With r2SCAN+rVV10 with HSE06 band edges, we obtain for the point defect Si_{i} in As1 Ge1 Se1 (Pnna, orthorhombic) (Δμi = 0 for all elements, relative to the elemental phases) (remark: a lower state may be missing; the guest may have taken a host atom's site; not checked against measurements) a formation energy with Fermi level in mid gap of 2.11 eV and a most stable charge with Fermi level in mid gap of 0.00 e.

With PBEsol on HSE06 geometries, we obtain for the V_{O}–V_{O} pair in monoclinic ZrO2 (charge -1, spin 1/2, on the O site with 4 Zr at a mean 2.21 Å and the O site with 4 Zr at a mean 2.21 Å, about Ci symmetry, nucleus: Zr with 7 O at 2.05 to 2.28 Å, 4.07 Å from the atom with the most spin, mean of 2 alike) (remark: hardly checked against measurements for such a metal; the orbital term is left out, and may be large; the isotropic part lacks core polarization) an axial ⁹¹Zr hyperfine coupling b (A∥ = a + 2b) of 0.12 MHz.